crystal & symmetry & theory & G [GPa] & elastic modulus (E) [GPa] \\
\hline
orthorhombic Ag2 Au3 Ba3 & Cmcm & r2SCAN+rVV10 & 18 & 47 \\